Within DFT-PBEsol, Cd3PBrI2 in Pm, monoclinic (-0.75% uniaxial deformation along [010]) is found to have a calculated band gap of 1.19 eV.

YN in P63/mmc, hexagonal (under +4.5% shear between [1-100] and [11-20]) was studied in DD-r2SCANH, where its calculated band gap equals 1.94 eV. Experiment gives unstrained YN (Fm-3m) a band gap of 1.5 eV.

Within DFT-HSE06, IrCuPt4 in I422, tetragonal is found to have a calculated band gap of 0.00 eV.

ScInW2O8 in P-3m1, trigonal was studied in DFT-PBEsol, where its calculated band gap equals 3.11 eV.

Within DFT-HSE06, Y6In2GaP3 in C2/m (+1% biaxial strain in the (010) plane) is found to have a calculated band gap of 0.00 eV.

Cd2MgCaSe4 in P2/m, monoclinic was studied in DFT-r2SCAN, where its calculated band gap equals 0.92 eV.

TiW5Si4 in P4/mmm, tetragonal was studied in HSEsol, where its calculated band gap equals 0.00 eV.

ordered In0.25Al0.75N in Pm, monoclinic (biaxially strained by +2% in the (010) plane) was studied in mBJ, where its calculated band gap equals 2.75 eV.

BaZnOS in P3m1 was studied in mTASK, where its calculated band gap equals 3.98 eV. As measured, BaZnOS (orthorhombic) has a band gap of 3.9 eV.

Within DFT-HSE06, Sc3As2Se in Immm, orthorhombic is found to have a calculated band gap of 0.00 eV.

Within LDA (VWN), LaPt4Pd in F-43m, cubic is found to have a calculated band gap of 0.00 eV.

Within MGGAC, Ag2LaYSe4 in P2/m (on the lattice of Na2LaYSe4) is found to have a calculated band gap of 2.26 eV.

Within DFT-HSE06, Mg2ScSn in P4/mmm, tetragonal (biaxially strained by +2.4% in the (001) plane) is found to have a calculated band gap of 0.00 eV.

Within optB88-vdW, Cd6Te5S in I222 (remark: doubtful: the gap is so narrow that the bands may be crossed or inverted) is found to have a calculated band gap of 0.07 eV.

Within DFT-r2SCAN, Al3BN2P2 in P-4m2, tetragonal (biaxially strained by +0.8% in the (001) plane) is found to have a calculated band gap of 0.84 eV.

Within DFT-HSE06, Sc6TeSe12 in R-3, rhombohedral is found to have a calculated band gap of 0.00 eV.

Li2BaGeSe2S2 in Fmm2 was studied in DFT-HSE06, where its calculated band gap equals 2.79 eV.

Co2FeCu7 in Pm, monoclinic was studied in DFT-PBEsol, where its calculated band gap equals 0.00 eV.

LiS in P-1, triclinic was studied in B1WC, where its calculated band gap equals 2.72 eV.

Within M08-SO, wurtzite-derived Mg2SbN3 is found to have a calculated band gap of 5.04 eV.

Zn6SeSTe4 in I222 was studied in DFT-PBEsol, where its calculated band gap equals 0.35 eV.

anti-ThCr2Si2-type Er2BiO2 in I4/mmm, tetragonal was studied in DFT-PBEsol, where its calculated band gap equals 0.00 eV.

Within SOGGA, LaYCuZn in F-43m, cubic is found to have a calculated band gap of 0.00 eV.

chalcopyrite CuGaTe2 (+3% uniaxial deformation along [100], cell otherwise fixed) was studied in HISS+SOC, where its calculated band gap equals 1.40 eV. Experiment gives unstrained CuGaTe2 (chalcopyrite, I-42d) a band gap of 1.18 eV.